DFT results

DFT (PBEsol) predicts that Ruddlesden-Popper Ba2SnO4 (space group #139) (+1% [001] uniaxial strain, lateral dimensions fixed) has an E(ε) − E(0) of 0.903 meV atom⁻¹ and a uniaxial tensile stress (negative in compression) of 1.927 GPa.

MS0 predicts that Ga2Al2N3P (space group Cmm2) (+1% biaxial strain in the (001) plane) has an E(ε) − E(0) of 1.948 meV atom⁻¹ and a mean in-plane stress σ∥ (positive = tensile) of 2.522 GPa.

DFT-LDA predicts that tetragonal ordered ZnSn0.5Si0.5N2 (space group #82) (under biaxial strain of +1% in the (001) plane) has an E(ε) − E(0) of 1.655 meV atom⁻¹ and a mean in-plane stress σ∥ (positive = tensile) of 2.292 GPa.

SOGGA predicts that tetragonal MgAg2SnS4 (space group #111) (under biaxial strain of -1% in the (001) plane) has an E(ε) − E(0) of 0.707 meV atom⁻¹ and a mean in-plane stress σ∥ (positive = tensile) of -0.480 GPa.

PET-MAD-S 1.6 (machine-learned potential) gives rhombohedral ordered Sc0.25Al0.75N (space group #160) (under biaxial strain of +0.75% in the (0001) plane) an E(ε) − E(0) of 1.627 meV atom⁻¹ and a mean in-plane stress σ∥ (positive = tensile) of 3.049 GPa.

CHGNet 0.3.0+D3(BJ) (machine-learned potential) predicts that SrV2O6 (space group C2/m) (+1.6% biaxial strain in the (010) plane) has an E(ε) − E(0) of 1.707 meV atom⁻¹ and a mean in-plane stress σ∥ (positive = tensile) of 1.051 GPa.

HISS predicts that trigonal ordered Sn0.25Ge0.625Si0.125 (space group #156) (+1.5% uniaxial deformation along [0001]) has an E(ε) − E(0) of 2.696 meV atom⁻¹ and a uniaxial tensile stress (negative in compression) of 2.319 GPa.

PET-MAD-S 1.6 (machine-learned potential) predicts that rhombohedral Pb2CdSn2S5 (space group #166) (under biaxial strain of -1.5% in the (0001) plane) has an E(ε) − E(0) of 2.776 meV atom⁻¹ and a mean in-plane stress σ∥ (positive = tensile) of -1.212 GPa.

MACE-MPA-0 (machine-learned potential) predicts that WSi3C4 (space group Amm2) (-3% biaxial strain in the (001) plane) has an E(ε) − E(0) of 18.73 meV atom⁻¹ and a mean in-plane stress σ∥ (positive = tensile) of -9.107 GPa.

r2SCAN meta-GGA gives NaScBi2O6 (space group R3) (-1.5% biaxial strain in the (0001) plane) an E(ε) − E(0) of 4.350 meV atom⁻¹ and a mean in-plane stress σ∥ (positive = tensile) of -3.341 GPa.

DFT-LDA gives monoclinic I (space group #13) (under biaxial strain of +2% in the (001) plane) an E(ε) − E(0) of 1.099 meV atom⁻¹ and a mean in-plane stress σ∥ (positive = tensile) of 0.235 GPa.

DFT (PBEsol) predicts that monoclinic PbSn2ZnS4 (space group #8) (under biaxial strain of -1.5% in the (100) plane) has an E(ε) − E(0) of 1.908 meV atom⁻¹ and a mean in-plane stress σ∥ (positive = tensile) of -0.855 GPa.

DFT (PBEsol) gives cubic MgZrIrIn (space group #216) (+1.5% uniaxial deformation along [110]) an E(ε) − E(0) of 1.668 meV atom⁻¹ and a uniaxial tensile stress (negative in compression) of 2.043 GPa.

r2SCAN meta-GGA predicts that LiLa2NbO6 (space group P21/c) (+3% shear strain between [001] and [010]) has an E(ε) − E(0) of 2.434 meV atom⁻¹ and a shearing stress (τ) of 2.013 GPa.

r2SCAN meta-GGA gives Zn2PN3 (space group Cmc21) (-2% biaxial strain in the (010) plane) an E(ε) − E(0) of 9.859 meV atom⁻¹ and a mean in-plane stress σ∥ (positive = tensile) of -7.657 GPa.

SevenNet-0 (machine-learned potential) gives orthorhombic LaScO3 (space group Pnma) (+1.6% biaxial strain in the (001) plane, other dimensions held) an E(ε) − E(0) of 6.994 meV atom⁻¹ and a mean in-plane stress σ∥ (positive = tensile) of 4.972 GPa.

r²SCAN+D3(BJ) gives trigonal ordered SbSeBr0.25Cl0.75 (space group #156) (-1.2% uniaxial deformation along [1-100]) an E(ε) − E(0) of 0.597 meV atom⁻¹ and a uniaxial tensile stress (negative in compression) of -0.565 GPa.

r2SCAN meta-GGA predicts that orthorhombic ordered W0.5Mo0.5O2 (space group #65) (-2.25% [001] uniaxial strain, lateral dimensions fixed) (remark: doubtful) has an E(ε) − E(0) of 8.727 meV atom⁻¹.

OFR2 gives ZrAl3-type Pd3In (under biaxial strain of -1% in the (100) plane) an E(ε) − E(0) of 1.985 meV atom⁻¹ and a mean in-plane stress σ∥ (positive = tensile) of -2.089 GPa.

DFT (PBEsol) predicts that rhombohedral ordered In0.6Ga0.4As0.2Sb0.8 (space group #160) (-1.5% uniaxial deformation along [0001]) has an E(ε) − E(0) of 1.721 meV atom⁻¹ and a uniaxial tensile stress (negative in compression) of -1.178 GPa.

r2SCAN meta-GGA predicts that ilmenite-type ZnSiO3 (-0.75% uniaxial deformation along [1-100]) has an E(ε) − E(0) of 0.566 meV atom⁻¹ and a uniaxial tensile stress (negative in compression) of -2.671 GPa.

PET-OMat-S (machine-learned potential) predicts that Mg2CdZn3Te6 (space group P3m1) (+1.6% biaxial strain in the (0001) plane) has an E(ε) − E(0) of 3.672 meV atom⁻¹ and a mean in-plane stress σ∥ (positive = tensile) of 1.122 GPa.

rigid-ion Morse (force field) predicts that tetragonal TiSiO4 (space group #82) (under biaxial strain of -1.5% in the (001) plane) has an E(ε) − E(0) of 2.568 meV atom⁻¹ and a mean in-plane stress σ∥ (positive = tensile) of -1.376 GPa.

r²SCAN+rVV10 predicts that ilmenite-type ZnSnO3 (+2.4% uniaxial deformation along [0001]) has an E(ε) − E(0) of 3.702 meV atom⁻¹ and a uniaxial tensile stress (negative in compression) of 4.399 GPa.

r²SCAN+D3(BJ) gives SiP (space group C2/m) (-1.5% uniaxial strain along [010]) an E(ε) − E(0) of 2.443 meV atom⁻¹ and a uniaxial tensile stress (negative in compression) of -2.579 GPa.

r2SCAN meta-GGA predicts that ZnHgO2 (space group C2/c) (-4.5% biaxial strain in the (001) plane) has an E(ε) − E(0) of 19.97 meV atom⁻¹ and a mean in-plane stress σ∥ (positive = tensile) of -5.176 GPa.

DFT (PBEsol) gives triclinic ordered Ge0.5SiSn0.5PbC2 (space group #1) (-0.5% uniaxial deformation along [001]) an E(ε) − E(0) of 0.253 meV atom⁻¹ and a uniaxial tensile stress (negative in compression) of -1.009 GPa.

r2SCAN meta-GGA gives monoclinic Ag2CdGeTe2Se2 (space group #5) (under biaxial strain of +0.75% in the (100) plane) an E(ε) − E(0) of 0.423 meV atom⁻¹ and a mean in-plane stress σ∥ (positive = tensile) of 0.306 GPa.

optB88-vdW gives SnGeSe4 (space group C2/m) (+0.75% biaxial strain in the (100) plane) an E(ε) − E(0) of 0.884 meV atom⁻¹ and a mean in-plane stress σ∥ (positive = tensile) of 0.726 GPa.

mBEEF gives tetragonal ordered In0.5Al0.5P0.75As0.25 (space group #115) (-1.5% uniaxial deformation along [110]) an E(ε) − E(0) of 1.298 meV atom⁻¹ and a uniaxial tensile stress (negative in compression) of -1.116 GPa.

LAK gives SrPdSb (space group P-6m2) (+3% uniaxial strain along [1-100], other dimensions held) (remark: doubtful) an E(ε) − E(0) of 8.559 meV atom⁻¹.

PET-OMAD-S (machine-learned potential) predicts that monoclinic SrTaP2O8 (space group #12) (under biaxial strain of +1% in the (001) plane) has an E(ε) − E(0) of 1.083 meV atom⁻¹ and a mean in-plane stress σ∥ (positive = tensile) of 1.294 GPa.